| Compound | Case | Method | Remark | Result |
|---|---|---|---|---|
| non-defect Zn-O bond near the interface of a-InGaZnO4 covered by a-HfO2 | 0.4 Å into the amorphous HfO2 from interface 1, total charge 0, reaction: Zn-O + H2O → Zn-OH + H-O | HISS | one path at one site in one model; not checked against measurements | relative energy of the initial state (zero: separated neutral site and H2O gas molecule) -0.63 eV; energy of the transition state with respect to the neutral site plus free H2O 0.93 eV; EFS relative to neutral site + H2O(g) -0.95 eV |
| regular Si-Si bond near the nitrided SiO2/Si(001) interface | 1.2 Å into the Si from interface 1, total charge 0, reaction: Si-Si + H2O → Si-OH + H-Si | r2SCAN | one path at one site in one model; not checked against measurements | relative energy of the initial state (zero: separated neutral site and H2O gas molecule) -0.38 eV; energy of the transition state with respect to the neutral site plus free H2O 1.64 eV; EFS relative to neutral site + H2O(g) 0.18 eV |
| a regular Si-Si bond near the interface of Si4O5N2 on Si(001) | 0.1 Å into the amorphous Si4O5N2 from interface 2, total charge 0, reaction: among the atoms of Si-Si + H2O, a step that breaks Si-Si and O-H and forms Si-H, Si-O and Si-H | HISS | one path at one site in one model; not checked against measurements | relative energy of the initial state (zero: separated neutral site and H2O gas molecule) 0.28 eV; EFS relative to neutral site + H2O(g) 1.93 eV |
| regular Si-O bond near the interface of nitrided SiO2 on 4H-SiC(11-20) | 0.7 Å into the amorphous SiO2 from interface 1, total charge 0, reaction: Si-O + H2O → Si-OH + H-O | HISS | one path at one site in one model; may include a change elsewhere in the stack; not checked against measurements | relative energy of the initial state (zero: separated neutral site and H2O gas molecule) 0.82 eV; energy of the transition state with respect to the neutral site plus free H2O 2.30 eV; EFS relative to neutral site + H2O(g) 1.96 eV |
| O vacancy in the interfacial region of orthorhombic Hf0.5Zr0.5O2(100) on amorphous SiO2 | 5.0 Å into the amorphous SiO2 from interface 1, total charge 0, reaction: Si-Si + H2O → Si-OH + H-Si | r2SCAN | one path at one site in one model; may include a change elsewhere in the stack; the start differs between HSE06 and r2SCAN; not checked against measurements | relative energy of the initial state (zero: separated neutral site and H2O gas molecule) -0.38 eV |
| O vacancy near the interface of HfO2/SiO2 on Si(001) (model 2) | 0.8 Å into the amorphous SiO2 from interface 1, the upper (001) face of Si against SiO2, total charge 0, reaction: Si-Si + H2O → Si-OH + H-Si | r2SCAN | one path at one site in one model; not checked against measurements | relative energy of the initial state (zero: separated neutral site and H2O gas molecule) -0.19 eV; energy of the transition state with respect to the neutral site plus free H2O 0.89 eV; EFS relative to neutral site + H2O(g) -1.91 eV |
| regular Si-N bond near the interface of Si3N4 on the polar faces of GaN | 1.1 Å into the amorphous Si3N4 from interface 2, the N face, (000-1), of GaN against Si3N4, total charge 0, reaction: Si-N + H2O → Si-OH + H-N | r2SCAN | one path at one site in one model; the bonds that change differ from those named; an end point may not be fully relaxed; may include a change elsewhere in the stack; not checked against measurements | relative energy of the initial state (zero: separated neutral site and H2O gas molecule) -0.18 eV |
| O vacancy near the SiO2/Si0.75Ge0.25(001) interface, with Si0.75Ge0.25 strained to Si | 0.9 Å into the Si0.75Ge0.25 from interface 1, total charge 0, reaction: Si-Si + H2O → Si-OH + H-Si | r2SCAN+rVV10 | one path at one site in one model; not checked against measurements | relative energy of the initial state (zero: separated neutral site and H2O gas molecule) -0.44 eV; energy of the transition state with respect to the neutral site plus free H2O 0.52 eV; EFS relative to neutral site + H2O(g) -1.08 eV |
| a regular Zn-O bond near the interface of amorphous HfO2 on amorphous InGaZn4O7 | 0.2 Å into the amorphous HfO2 from interface 1, total charge 0, reaction: among the atoms of Zn-O + H2O, a step that breaks O-Hf and O-H and forms Ga-O, Zn-O, Zn-O, O-Hf and O-H | HSE06 | one path at one site in one model; an end point may not be fully relaxed; not checked against measurements | relative energy of the initial state (zero: separated neutral site and H2O gas molecule) 0.05 eV |
| regular Hf-O bond near the interface of monoclinic HfO2(001) on amorphous SiO2 | 0.3 Å into the monoclinic HfO2 from interface 1, total charge 0, reaction: Hf-O + H2O → Hf-OH + H-O | r2SCAN+rVV10 | one path at one site in one model; not checked against measurements | relative energy of the initial state (zero: separated neutral site and H2O gas molecule) -1.15 eV; energy of the transition state with respect to the neutral site plus free H2O 0.34 eV; EFS relative to neutral site + H2O(g) -0.53 eV |
| O vacancy near the HfO2/SiO2/Si0.75Ge0.25(001) interface (Si0.75Ge0.25 strained to Si) | 0.3 Å into the Si0.75Ge0.25 from interface 1, the upper (001) face of Si0.75Ge0.25 against SiO2, total charge 0, reaction: Si-Si + H2O → Si-OH + H-Si | r2SCAN | one path at one site in one model; not checked against measurements | relative energy of the initial state (zero: separated neutral site and H2O gas molecule) -1.64 eV; energy of the transition state with respect to the neutral site plus free H2O 1.56 eV; EFS relative to neutral site + H2O(g) -0.11 eV |
| normal Al-O bond near the interface of amorphous Al2O3 on bixbyite In2O3(001) | 0.4 Å into the amorphous Al2O3 from interface 1, total charge 0, reaction: Al-O + H2O → Al-OH + H-O | RPBE | one path at one site in one model; the bonds that change differ from those named; not checked against measurements | relative energy of the initial state (zero: separated neutral site and H2O gas molecule) 1.14 eV; energy of the transition state with respect to the neutral site plus free H2O 2.34 eV; EFS relative to neutral site + H2O(g) 1.24 eV |